Simulation summary

| formula | case | method | remark | E_TS − E_IS, with the adsorbed state as initial state (IS) [eV] | apparent activation energy relative to the separated reactants [eV] |
|---|---|---|---|---|---|
| SiOCH model surface of methylated a-SiO₂ (2.8 Si-CH₃/nm², 1.4 OH/nm²) | reaction triazole → C2H2N3* + H* (by N-H scission, opening one of the surface's Si-O bonds; triazole = 1,2,4-triazole), slab cell with a surface area of 1.45 nm² | HSE06-D3(BJ)//r²SCAN+rVV10 | r2SCAN+rVV10 missed its lab check on barriers; one patch of a glass that a learned potential made; the slab may have a lower form | 2.25 | 1.21 |